Pt5Mn (P4/mmm) was studied in OFR2 (remark: not the ground state), where its magnetic moment equals 0.62 μB/atom.

MgNbCo2 (Fm-3m) was studied in DFT-r2SCAN, where its magnetic moment equals 0.26 μB/atom.

RhNi4 (I4/mmm) was studied in TASK, where its magnetic moment equals 0.78 μB/atom.

Sm3S4 (I-43d) (on the lattice of La3S4) was studied in DFT-HSE06, where its magnetic moment equals 2.29 μB/atom.

InFeGaF6 (C2) (spins up-down-up-down) was studied in HISS, where its magnetic moment equals 0.00 μB/atom.

ScMn2Al5 (I4/mmm) (-0.8% biaxial strain in the (001) plane) was studied in DFT-PBEsol, where its magnetic moment equals 0.00 μB/atom.

VCo (Pm-3m) (+3% uniaxial strain along [111]) was studied in DFT-r2SCAN, where its magnetic moment equals 0.99 μB/atom.

Within DFT-PBEsol, Mn5CuGe2 (Amm2) (-3% uniaxial strain along [010]) is found to have a magnetic moment of 1.01 μB/atom.

CdMnTe2 (Cm) (+2% biaxial strain in the (001) plane, other dimensions held) was studied in DFT-r2SCAN, where its magnetic moment equals 0.00 μB/atom.

Within DFT-HSE06, Fe4Co4SiGe3 (Pm) is found to have a magnetic moment of 1.31 μB/atom.

Within DFT-PBEsol, Mn3Fe3PtCo (P4mm) (-0.75% biaxial strain in the (001) plane) (remark: doubtful) is found to have a magnetic moment of 0.67 μB/atom.

Within r2SCAN+D3(BJ), ordered ReSe1.5Te0.5 (P-6m2) is found to have a magnetic moment of 0.30 μB/atom.

Within DFT-HSE06, MnHgBr2 (C2/m) (on the lattice of MnHgCl2) is found to have a magnetic moment of 0.00 μB/atom.

NiRhF6 (R-3) was studied in DFT-PBEsol, where its magnetic moment equals 0.37 μB/atom.

Within DFT-HSE06, Ba2FePtO6 (Fm-3m) (-0.8% biaxial strain in the (110) plane) is found to have a magnetic moment of 0.60 μB/atom.

Ba2Fe13O22 (Cmce) was studied in r2SCAN+rVV10, where its magnetic moment equals 1.68 μB/atom.